We ran harmonic transition-state theory on RPBE//rev-vdW-DF2 on the reaction Rh(C2H4)2(Cp)* → Rh(C2H4)2* + (Cp)* on Rh(211) precovered with 11.2 H per nm² (A = 1.78 nm²) (remark: no saddle, as the path falls straight to the products; may be too fast, as any rise to the separated fragments isn't counted) and found that its log10(reaction probability per collision from the gas) at 300 °C, site blocking by the layer ignored is -13.6.
When N₂H₄* → 2 NH₂* on acac-precovered Ir(111) (1.9 acac/nm²) (1.61 nm² cell, acac: acetylacetonate) is calculated with harmonic transition-state theory on optB88-vdW//rev-vdW-DF2 (remark: the same calculation in rev-vdW-DF2 missed its lab check on clean surfaces' barriers; any barrier to entering the layer is left out), the log10(reaction probability per collision from the gas) at 300 °C, site blocking by the layer ignored is 0.0.
We ran harmonic transition-state theory on rev-vdW-DF2 on the reaction Co(iPr-amd)2* → Co(CH3CH(CH3)NC(CH3)NC(CH3)CH3)(iPr-amd)* + H* on Co/Si-terminated CoSi(100) precovered with 2.6 CH3 per nm² (1.56 nm² cell, iPr-amd: N,N'-diisopropylacetamidinate) (remark: this method missed its lab check on clean surfaces' barriers; the barrier may be far too high, as the path may not begin at the reactant's lowest pose; may be too fast, as any rise to the separated fragments isn't counted) and found that its log10(reaction probability per collision from the gas) at 300 °C, site blocking by the layer ignored is 0.0.
When the reaction Mo(N(CH3)2)4* → Mo(N(CH3)2)3* + N(CH3)2* on Si-terminated tetragonal MoSi2(112) precovered with 4.8 I per nm² (A = 1.65 nm²) is calculated with harmonic transition-state theory on RPBE//rev-vdW-DF2 (remark: the surface itself rearranges; the layer rearranges into a higher form than its reference, and a lower one may exist; any barrier to entering the layer is left out; only an estimate, as no saddle converged; may be too fast, as any rise to the separated fragments isn't counted), the log10(reaction probability per collision from the gas) at 300 °C, site blocking by the layer ignored is -33.0.
When SiH₂Cl₂(ads) → SiH₂Cl(ads) + Cl(ads) on WSi₂(112) (tetragonal, Si termination, Br precoverage 6.4 nm⁻²) (A = 1.24 nm²) is calculated with harmonic transition-state theory on RPBE//rev-vdW-DF2 (remark: the layer has a lower arrangement that the search missed; the surface itself rearranges), the log10(reaction probability per collision from the gas) at 300 °C, site blocking by the layer ignored is -32.2.
When the reaction Cu(P(CH3)3)(Cp)* → Cu(P(CH3)3)* + (Cp)* on Al-terminated θ-CuAl2(001) precovered with 6.6 CH3 per nm² (1.83 nm² cell) is calculated with harmonic transition-state theory on rev-vdW-DF2 (remark: this method missed its lab check on clean surfaces' barriers; the saddle has no imaginary mode on a rigid slab; the surface itself rearranges; the layer rearranges into a higher form than its reference, and a lower one may exist; may be too fast, as any rise to the separated fragments isn't counted), the log10(reaction probability per collision from the gas) at 300 °C, site blocking by the layer ignored is -6.2.
When the SiH₃N(CH₃)₂* → N(CH₃)₂* + SiH₃* step on Si-terminated NbSi₂(10-12) already holding 3.9 CH₃O* per nm² (A = 1.53 nm²) is calculated with harmonic transition-state theory on optB88-vdW//rev-vdW-DF2 (remark: the same calculation in rev-vdW-DF2 missed its lab check on clean surfaces' barriers; only an estimate, as no saddle converged; may be too fast, as any rise to the separated fragments isn't counted; further bonds break past the saddle), the log10(reaction probability per collision from the gas) at 300 °C, site blocking by the layer ignored is 0.0.
When the reaction SiH2I2* → SiHI2* + H* on Ni/Si-terminated NiSi(111) precovered with 1.3 iPr-amd per nm² (1.54 nm² cell, iPr-amd: N,N'-diisopropylacetamidinate) is calculated with harmonic transition-state theory on r2SCAN+rVV10//rev-vdW-DF2 (remark: the same calculation in rev-vdW-DF2 missed its lab check on clean surfaces' barriers; any barrier to entering the layer is left out), the log10(reaction probability per collision from the gas) at 300 °C, site blocking by the layer ignored is 0.0.
When the reaction MoO2(acac)2* → MoO(acac)2* + O* on Mo(110) precovered with 9.1 CO per nm² (1.75 nm² cell, acac: acetylacetonate) is calculated with harmonic transition-state theory on RPBE//rev-vdW-DF2 (remark: the barrier may be too high, as the path starts above the reactants' lowest state; may be too fast, as any rise to the separated fragments isn't counted), the log10(reaction probability per collision from the gas) at 300 °C, site blocking by the layer ignored is -25.8.
We ran harmonic transition-state theory on r2SCAN+rVV10//rev-vdW-DF2 on decomposition of SiH₃CH₃* to CH₃* + SiH₃* on C54-structured TiSi₂(111) with Si termination and a precoverage of 10.3 Cl/nm² (A = 1.36 nm²) (remark: the same calculation in rev-vdW-DF2 missed its lab check on clean surfaces' barriers; the layer has a lower arrangement that the search missed; the barrier may be too high, as the path starts above the reactants' lowest state; the surface itself rearranges; counts from the reactant's rearranged layer; the top may be too high, as its layer is in a higher form than the reactant's; may include a further rebuilding of the surface) and found that its log10(reaction probability per collision from the gas) at 300 °C, site blocking by the layer ignored is -28.3.
We ran harmonic transition-state theory on optB88-vdW//rev-vdW-DF2 on the reaction Al(CH3)3* → Al(CH3)2* + CH3* on Al-terminated γ-TiAl(110) precovered with 17.5 F per nm² (A = 1.37 nm²) (remark: the same calculation in rev-vdW-DF2 missed its lab check on clean surfaces' barriers; the layer has a lower arrangement that the search missed; the barrier may be too high, as the path starts above the reactants' lowest state; the surface itself rearranges; the search may have missed a lower arrangement of the layer; may include a further rebuilding of the surface; any barrier to entering the layer is left out) and found that its log10(reaction probability per collision from the gas) at 300 °C, site blocking by the layer ignored is -2.7.
We ran harmonic transition-state theory on optB88-vdW//rev-vdW-DF2 on the reaction CH3CH(CH3)OH* → CH3CH(CH2)OH* + H* on Ru(0001) precovered with 1.9 (Cp) per nm² (1.59 nm² cell) (remark: the same calculation in rev-vdW-DF2 missed its lab check on clean surfaces' barriers; any barrier to entering the layer is left out; may be too fast, as any rise to the separated fragments isn't counted) and found that its log10(reaction probability per collision from the gas) at 300 °C, site blocking by the layer ignored is -4.0.
We ran harmonic transition-state theory on RPBE//rev-vdW-DF2 on the reaction TiCpCl3* → TiCpCl2* + Cl* on Al-terminated Al3Ti(110) precovered with 5.0 C2H5 per nm² (A = 1.4 nm²) (remark: the program warned about an electronic state; the layer rearranges into a higher form than its reference, and a lower one may exist; may be too fast, as any rise to the separated fragments isn't counted) and found that its log10(reaction probability per collision from the gas) at 300 °C, site blocking by the layer ignored is -18.4.
When the reaction NiCp(NO)* → Ni(Cp)* + NO* on Al/Ni-terminated NiAl(110) precovered with 3.0 (Cp) per nm² (A = 1.64 nm²) is calculated with harmonic transition-state theory on r2SCAN+rVV10//rev-vdW-DF2 (remark: the same calculation in rev-vdW-DF2 missed its lab check on clean surfaces' barriers; any barrier to entering the layer is left out; may be too fast, as any rise to the separated fragments isn't counted), the log10(reaction probability per collision from the gas) at 300 °C, site blocking by the layer ignored is 0.0.
We ran harmonic transition-state theory on rev-vdW-DF2 on the reaction Si3H8* → SiH3SiH2* + SiH3* on Ni-terminated δ-Ni2Si(100) (axes b < a < c) precovered with 5.7 CO per nm² (A = 1.05 nm²) (remark: this method missed its lab check on clean surfaces' barriers; the barrier may be too high, as the path starts above the reactants' lowest state) and found that its log10(reaction probability per collision from the gas) at 300 °C, site blocking by the layer ignored is -2.4.
When SiH₃CH₃* → SiH₂CH₃* + H* on Cl-precovered, Si-terminated CoSi₂(111) (9.9 Cl/nm²) (A = 1.12 nm²) is calculated with harmonic transition-state theory on optB88-vdW//rev-vdW-DF2 (remark: the same calculation in rev-vdW-DF2 missed its lab check on clean surfaces' barriers; the layer has a lower arrangement that the search missed; the surface itself rearranges; the layer rearranges into a higher form than its reference, and a lower one may exist; may include a further rebuilding of the surface), the log10(reaction probability per collision from the gas) at 300 °C, site blocking by the layer ignored is -22.9.
We ran harmonic transition-state theory on rev-vdW-DF2 on SiH₂I₂* → SiH₂I* + I* on F-precovered, Si-terminated Mo₃Si(110) (14.8 F/nm²) (A = 1.35 nm²) (remark: this method missed its lab check on clean surfaces' barriers; the layer has a lower arrangement that the search missed; the surface itself rearranges; counts from the reactant's rearranged layer; the top may be too high, as its layer is in a higher form than the reactant's; may include a further rebuilding of the surface; only an estimate, as no saddle converged) and found that its log10(reaction probability per collision from the gas) at 300 °C, site blocking by the layer ignored is -22.1.
When the reaction Ru(EtCp)2* → Ru(cyclo[C(CHCH3)CHCHCHCH])(EtCp)* + H* on Al-terminated RuAl(100) precovered with 13.6 H per nm² (A = 1.61 nm²) is calculated with harmonic transition-state theory on r2SCAN+rVV10//rev-vdW-DF2 (remark: the same calculation in rev-vdW-DF2 missed its lab check on clean surfaces' barriers; any barrier to entering the layer is left out; may be too fast, as any rise to the separated fragments isn't counted), the log10(reaction probability per collision from the gas) at 300 °C, site blocking by the layer ignored is -3.2.
We ran harmonic transition-state theory on optB88-vdW//rev-vdW-DF2 on the reaction RhCl(CO)2* → RhCl(CO)* + CO* on Si-terminated MnP-type RhSi(011) (axes b < a < c) precovered with 7.6 Cl per nm² (A = 1.58 nm²) (remark: the same calculation in rev-vdW-DF2 missed its lab check on clean surfaces' barriers; the layer rearranges into a higher form than its reference, and a lower one may exist; any barrier to entering the layer is left out; may be too fast, as any rise to the separated fragments isn't counted) and found that its log10(reaction probability per collision from the gas) at 300 °C, site blocking by the layer ignored is 0.0.
When AlH(CH₃)₂* → Al(CH₃)₂* + H* on F-precovered Al/Ir-terminated IrAl(110) (9.8 F/nm²) (A = 1.02 nm²) is calculated with harmonic transition-state theory on optB88-vdW//rev-vdW-DF2 (remark: the same calculation in rev-vdW-DF2 missed its lab check on clean surfaces' barriers; the layer has a lower arrangement that the search missed; the saddle has no imaginary mode on a rigid slab; the surface itself rearranges; the layer rearranges into a higher form than its reference, and a lower one may exist; the search may have missed a lower arrangement of the layer; may include a further rebuilding of the surface), the log10(reaction probability per collision from the gas) at 300 °C, site blocking by the layer ignored is 0.0.
When the elementary step Co(CH₂CHCH₂)(CO)₃* + * → Co(CO)₃* + CH₂CHCH₂* on Co(0001) is calculated with harmonic transition-state theory on rev-vdW-DF2 (remark: this method missed its lab check on barriers; it probably has a faster way to split), the common logarithm of the reaction probability per molecule striking the surface from the gas at 300 °C is 0.0.
When the reaction Pt(CH3)3(Cp)* → Pt(CH2)(CH3)2(Cp)* + H* on Si-terminated PtSi(011) (axes b < a < c) precovered with 17.7 Pt per nm² (1.58 nm² cell) is calculated with harmonic transition-state theory on rev-vdW-DF2 (remark: this method missed its lab check on clean surfaces' barriers; the barrier may be far too high, as the path may not begin at the reactant's lowest pose; may be too fast, as any rise to the separated fragments isn't counted), the common logarithm of the reaction probability per molecule striking the surface from the gas at 300 °C is 0.0.